With rMS-RPBEl, we obtain for a Se dopant on a Te site in LaYBiTe in R3m (1 out of 7) (remark: doubtful: it includes the strain energy of another functional's geometry) a substitutional energy of -0.48 eV.
With DFT-HSE06, we obtain for a Mn dopant on a Ge site in GeS₂ (germanium disulfide) in I4̄2d (1 out of 10) (remark: doubtful: it includes the strain energy of another functional's geometry) a substitutional energy of 1.30 eV.
With DFT-r2SCAN, we obtain for a Zn dopant on an Al site (site 4 of 4) in Mo₃Al₈ in C2/m (1 out of 24) a substitutional energy of 0.67 eV.
Calculations on an As dopant on a Si site in Co₂AlSi in Fm3̄m (1 out of 8) with DFT-r2SCAN yield a substitutional energy of 1.67 eV.